| compound | space group | theory | remark | bulk-to-shear modulus ratio | longitudinal sound velocity [km/s] | v$_{t}$ [km/s] | average speed of sound [km/s] | θ$_{D}$ [K] | minimum lattice thermal conductivity [W/mK] | expt. |
|---|---|---|---|---|---|---|---|---|---|---|
| SiAs$_{4}$Se$_{8}$ | F$\bar{4}$3m | r2SCAN+rVV10 | - | 5.13 | 3.24 | 1.28 | 1.45 | 147 | 0.38 | - |
| SrZn$_{2}$Sn$_{2}$ | C2/m | r2SCAN meta-GGA | metallic, and in good metals electrons carry most of the heat | 1.52 | 3.99 | 2.36 | 2.62 | 268 | 0.57 | - |
| MnRh$_{6}$Sn | P4/mmm | r2SCAN meta-GGA | metallic, and in good metals electrons carry most of the heat | 2.31 | 5.55 | 2.91 | 3.25 | 398 | 1.1 | - |
| NiFe$_{2}$Se$_{4}$ | C2/m | r2SCAN meta-GGA | metallic, and in good metals electrons carry most of the heat | 1.78 | 3.79 | 2.15 | 2.39 | 270 | 0.65 | - |
| Sc$_{4}$Pd$_{3}$Ga | R$\bar{3}$m | r2SCAN meta-GGA | metallic, and in good metals electrons carry most of the heat | 2.59 | 5.10 | 2.58 | 2.89 | 327 | 0.83 | - |
| ordered Cu$_{2}$In$_{0.5}$Al$_{0.5}$ | F$\bar{4}$3m | r2SCAN meta-GGA | metallic, and in good metals electrons carry most of the heat | 2.12 | 5.18 | 2.79 | 3.12 | 388 | 1.0 | - |
| BiGa$_{2}$IrO$_{8}$ | Cmmm | r2SCAN meta-GGA | - | 2.13 | 6.27 | 3.37 | 3.76 | 502 | 1.5 | - |
| Sr$_{2}$Au$_{3}$Ge | Pmm2 | r2SCAN meta-GGA | metallic, and in good metals electrons carry most of the heat | 2.39 | 3.14 | 1.63 | 1.82 | 185 | 0.42 | - |
| NaMgF3 | Cmcm | r2SCAN meta-GGA | - | 1.85 | 6.23 | 3.49 | 3.89 | 522 | 1.5 | - |
| C$_{2}$H$_{9}$Cl$_{2}$NNiO$_{4}$ | P2$_{1}$ | r2SCAN+U+rVV10 | - | 2.10 | 4.78 | 2.58 | 2.88 | 405 | 1.2 | - |
| La$_{8}$Sc$_{2}$In | C2/m | r2SCAN meta-GGA | metallic, and in good metals electrons carry most of the heat | 1.58 | 3.05 | 1.79 | 1.98 | 183 | 0.35 | - |
| YSc$_{2}$ZrAs$_{4}$ | P2/m | r2SCAN meta-GGA | metallic, and in good metals electrons carry most of the heat | 1.49 | 5.76 | 3.43 | 3.80 | 408 | 0.91 | - |
| ScMoO$_{2}$ | C2/c | r2SCAN+U | - | 2.20 | 6.65 | 3.54 | 3.95 | 489 | 1.3 | - |
| La$_{2}$Rh$_{3}$IrGe$_{4}$ | P$\bar{4}$m2 | r2SCAN meta-GGA | metallic, and in good metals electrons carry most of the heat | 1.75 | 4.90 | 2.79 | 3.11 | 348 | 0.83 | - |
| MgIrGe$_{2}$ | Cmcm | r2SCAN meta-GGA | metallic, and in good metals electrons carry most of the heat | 2.07 | 4.78 | 2.59 | 2.89 | 337 | 0.85 | - |
| RhAgSn$_{4}$ | I4/mcm | r2SCAN meta-GGA | metallic, and in good metals electrons carry most of the heat | 2.47 | 3.83 | 1.96 | 2.20 | 235 | 0.55 | - |
| TiTa$_{4}$Mn$_{5}$ | P4/mmm | r2SCAN meta-GGA | metallic, and in good metals electrons carry most of the heat | 2.21 | 5.46 | 2.90 | 3.24 | 401 | 1.1 | - |
| Mg$_{2}$Ni$_{2}$Al | Immm | r2SCAN meta-GGA | metallic, and in good metals electrons carry most of the heat | 2.14 | 6.00 | 3.22 | 3.59 | 433 | 1.1 | - |
| ThCr2Si2-type LaPd$_{2}$As$_{2}$ | - | r2SCAN meta-GGA | metallic, and in good metals electrons carry most of the heat | 2.75 | 4.43 | 2.19 | 2.46 | 272 | 0.68 | Debye temperature 261 K (ThCr2Si2 type, collapsed tetragonal, calorimetric) |
| CaFeSn$_{2}$O$_{6}$ | P4$_{2}$/nmc | r2SCAN+U | - | 2.05 | 7.11 | 3.86 | 4.31 | 563 | 1.6 | - |
| Mn$_{2}$Sb$_{3}$O$_{5}$I$_{3}$ | P$\bar{1}$ | r2SCAN+U+rVV10 | - | 1.96 | 2.60 | 1.43 | 1.60 | 167 | 0.38 | - |
| NaCl | - | r2SCAN meta-GGA | - | 1.61 | 4.78 | 2.79 | 3.09 | 328 | 0.73 | longitudinal speed of sound 4.555 km/s (rock salt, 300 K, Hill average from single-crystal constants, ultrasonic pulse), transverse speed of sound 2.65 km/s (halite), Debye temperature 281 K (representative value) |
| As16Te3 | R-3m | r2SCAN+rVV10 | metallic, and in good metals electrons carry most of the heat | 1.67 | 3.57 | 2.06 | 2.28 | 238 | 0.52 | - |
| Na$_{2}$Cu$_{2}$B$_{12}$O$_{21}$ | C2/c | r2SCAN meta-GGA | - | 1.28 | 5.02 | 3.11 | 3.43 | 465 | 1.3 | - |